DFT results

[r2SCAN+rVV10] amorphous InGaZnO4 with 6.9 OH/nm², loss peak (mostly the symmetric C-H stretch of CH3 bonded to Al) in the infrared difference spectrum (after less before, reacting groups only, field normal to the surface, 20 cm-1 line width) of the step O-H* + O-AlMe2* → (O)2AlMe* + CH4 (earlier: AlMe3 monomer binds at O-H and loses Me as CH4), 1.2 nm² surface cell (remark: such values missed their lab check in r2SCAN+rVV10; one small patch, and a learned potential made the glass; noisy force constants; the product may have lower forms): harmonic wavenumber = 2985 cm-1
[r2SCAN+rVV10] α-cristobalite SiO2(101) slab bearing 4.9 single silanols (≡Si-OH) per square nanometer of surface, band of the Hf-O stretch of OH bonded to Hf (mixed with the bend of OH bonded to Hf; the 3rd highest in wavenumber of 3 such; 2 modes per cell) at the reacting site before the step Hf-O-H* + AlMe3 → Hf-O-AlMe2* + CH4 (earlier: HfCl4 binds at O-H and loses Cl as HCl, then H2O replaces the grafted group's Cl with OH, releasing HCl (three times)), 1.6 nm² surface cell (remark: such values missed their lab check in r2SCAN+rVV10): harmonic wavenumber (intensity-weighted mean) = 546 cm-1, harmonic wavenumber with D in place of H = 496 cm-1
[r2SCAN+rVV10] silicon (001) (clean, 2x1 reconstruction), band of the wag of GeH2 bonded to Ge (mixed with the rock of GeH2 bonded to Ge; the lower in wavenumber of 2 such; one mode per cell) at the reacting site after the step Ge2H6(g) → Ge2H5* + H* (at the two atoms of one dimer (bare Ge and bare Ge)), 2.4 nm² surface cell (remark: the product may have lower forms): harmonic wavenumber = 486 cm-1, harmonic wavenumber with D in place of H = 348 cm-1
[rev-vdW-DF2] GaN(0001), with OH on three in four of the top Ga atoms and H2O on the rest, band of the torsion of OH bonded to Ga (mixed with the Ga-O stretch of OH bonded to Ga; the highest in wavenumber of 4 such; one mode per cell), 1.0 nm² cell (remark: the slab has an unscreened polarization field): harmonic wavenumber = 638 cm-1